DFT results

When Ba2Mn2As2O (C2/m) is calculated with r2SCAN, the elastic constant C46 is 6.1 GPa.
When C12H40As2Mn3N8S8 (P-1) is calculated with r2SCAN+rVV10, the elastic constant C11 is 33.7 GPa, the elastic constant C12 is 5.8 GPa, the elastic constant C13 is 12.9 GPa, the elastic constant C22 is 17.0 GPa, the elastic constant C23 is 13.1 GPa and the elastic constant C33 is 19.7 GPa.
When SrWO4 (strontium tungsten oxide) (P2_1/c) is calculated with r2SCAN, the elastic constant C46 is -6.5 GPa.
We ran r2SCAN on HfNiZn11 (C2/m) and found that its elastic constant C44 is 89.2 GPa, its elastic constant C55 is 69.0 GPa, its elastic constant C66 is 59.9 GPa, its elastic constant C15 is -2.6 GPa, its elastic constant C25 is 0.0 GPa and its elastic constant C35 is 3.2 GPa.
When Zr5Ir (C2/m) is calculated with r2SCAN, the elastic constant C46 is -15.4 GPa.
When CaMgSi2O6 (C2/c) is calculated with r2SCAN, the elastic constant C44 is 67.0 GPa, the elastic constant C55 is 42.4 GPa, the elastic constant C66 is 61.8 GPa, the elastic constant C15 is 28.4 GPa, the elastic constant C25 is 8.3 GPa and the elastic constant C35 is 13.8 GPa.
We ran r2SCAN on LaY2Pt2 (P4/mbm) (remark: elastically unstable) and found that its elastic constant C11 is 90.5 GPa, its elastic constant C12 is 101 GPa, its elastic constant C13 is 67.4 GPa, its elastic constant C33 is 101 GPa, its elastic constant C44 is 24.7 GPa and its elastic constant C66 is 19.2 GPa.
We ran r2SCAN on Rh5Zn2SiB2 (P4/mbm) and found that its elastic constant C11 is 348 GPa, its elastic constant C12 is 197 GPa, its elastic constant C13 is 153 GPa, its elastic constant C33 is 451 GPa, its elastic constant C44 is 82.3 GPa and its elastic constant C66 is 89.0 GPa.
We ran r2SCAN on LaNi4Sb12 (Im-3) and found that its elastic constant C11 is 130 GPa, its elastic constant C12 is 53.5 GPa and its elastic constant C44 is 21.7 GPa.
We ran r2SCAN+U+rVV10 on Rb3V2Br9 (P6_3/mmc) and found that its elastic constant C11 is 32.7 GPa, its elastic constant C12 is 13.5 GPa, its elastic constant C13 is 7.4 GPa, its elastic constant C33 is 34.4 GPa and its elastic constant C44 is 2.9 GPa.
We ran r2SCAN+rVV10 on C4H4F3LiO6S (P21/c) and found that its elastic constant C46 is -2.5 GPa.
We ran r2SCAN on AgTiF6 (P-1) and found that its elastic constant C45 is -0.2 GPa, its elastic constant C46 is -8.5 GPa and its elastic constant C56 is 13.6 GPa.
When LaIn(PO4)2 (P-3) is calculated with r2SCAN, the elastic constant C15 is -5.1 GPa.
When kröhnkite-type Na2Cd(SO4)2·2H2O is calculated with r2SCAN, the elastic constant C11 is 71.8 GPa, the elastic constant C12 is 32.2 GPa, the elastic constant C13 is 40.3 GPa, the elastic constant C22 is 58.9 GPa, the elastic constant C23 is 25.0 GPa and the elastic constant C33 is 63.0 GPa.
When C9H24Cl2N2O (P-1) is calculated with r2SCAN+rVV10, the elastic constant C44 is 1.8 GPa, the elastic constant C55 is 4.1 GPa, the elastic constant C66 is 9.4 GPa, the elastic constant C14 is -1.1 GPa, the elastic constant C15 is 2.8 GPa and the elastic constant C16 is 1.0 GPa.
When ordered Mg0.75Cd0.25O (Cmmm) is calculated with r2SCAN, the elastic constant C44 is 107 GPa, the elastic constant C55 is 81.5 GPa and the elastic constant C66 is 110 GPa.
When Y4GaTe2Se (P2/m) is calculated with r2SCAN+rVV10, the elastic constant C44 is 56.1 GPa, the elastic constant C55 is 55.4 GPa, the elastic constant C66 is 43.1 GPa, the elastic constant C15 is -18.8 GPa, the elastic constant C25 is 19.8 GPa and the elastic constant C35 is 0.2 GPa.
We ran r2SCAN on Y3Pd4Ga2 (C2/m) and found that its elastic constant C11 is 119 GPa, its elastic constant C12 is 105 GPa, its elastic constant C13 is 76.8 GPa, its elastic constant C22 is 145 GPa, its elastic constant C23 is 105 GPa and its elastic constant C33 is 111 GPa.
We ran r2SCAN+U on Y2BiFeO7 (Imma) and found that its elastic constant C11 is 310 GPa, its elastic constant C12 is 124 GPa, its elastic constant C13 is 112 GPa, its elastic constant C22 is 271 GPa, its elastic constant C23 is 97.7 GPa and its elastic constant C33 is 301 GPa.
We ran r2SCAN on Y12Co6Ag (Im-3) and found that its elastic constant C11 is 73.7 GPa, its elastic constant C12 is 36.0 GPa and its elastic constant C44 is 27.6 GPa.
We ran r2SCAN on Cu2HfGa (P6_3/mmc) and found that its elastic constant C11 is 239 GPa, its elastic constant C12 is 115 GPa, its elastic constant C13 is 95.2 GPa, its elastic constant C33 is 244 GPa and its elastic constant C44 is 70.7 GPa.
When FeGaF5 (C2/m) is calculated with r2SCAN+U, the elastic constant C11 is 44.2 GPa, the elastic constant C12 is 19.5 GPa, the elastic constant C13 is 37.1 GPa, the elastic constant C22 is 241 GPa, the elastic constant C23 is 33.2 GPa and the elastic constant C33 is 95.3 GPa.
When Sc3Cu2Zn4 (C2/m) is calculated with r2SCAN, the elastic constant C46 is -15.1 GPa.
When Ni5RhCu2 (Immm) is calculated with r2SCAN, the elastic constant C44 is 128 GPa, the elastic constant C55 is 126 GPa and the elastic constant C66 is 49.3 GPa.